Simulation summary

MgCd3Zn2S6 (space group P3m1), biaxial ε∥ = +2%, (0001) plane
functional: DFT (PBEsol)
theoretical band gap Eg: 1.3 eV

Cs2LiFeF6 (space group P-3m1), in the Rb2LiFeF6 lattice
functional: HSEsol
net magnetization: 0.5 μB/atom